{"compound": "ZrSe₂", "space_group": "P4₂/nmc", "method": "SCAN", "remark": "doubtful: it includes the strain energy of another functional's geometry", "E_form [eV/atom]": -1.26}
{"compound": "In₃AlP₂N₂", "space_group": "Ima2", "method": "PBE", "E_form [eV/atom]": -0.12}
{"compound": "YAlO₃", "space_group": "R32", "method": "optB86b-vdW", "remark": "doubtful: it includes the strain energy of another functional's geometry", "E_form [eV/atom]": -3.37, "expt.": "YAlO3 (perovskite, Pnma): formation enthalpy = -1813.4 kJ/mol (298 K)"}
{"compound": "In2AlGaP3As", "space_group": "Cm", "method": "PBEsol+D3(BJ)", "remark": "doubtful: it includes the strain energy of another functional's geometry", "E_form [eV/atom]": -0.25}
{"compound": "TaNb₄P₅", "space_group": "P6̄m2", "method": "LDA", "remark": "doubtful: it includes the strain energy of another functional's geometry", "E_form [eV/atom]": -1.10}
{"compound": "BaPbRu₂O₆", "space_group": "I4̄2m", "method": "LDA", "remark": "doubtful: it includes the strain energy of another functional's geometry", "E_form [eV/atom]": -1.66}
{"compound": "AuLiBrI", "space_group": "P3m1", "method": "PBE+D3", "E_form [eV/atom]": -0.85}
{"compound": "orthorhombic NiGe", "space_group": "Pnma", "method": "RPBE", "E_form [eV/atom]": -0.28}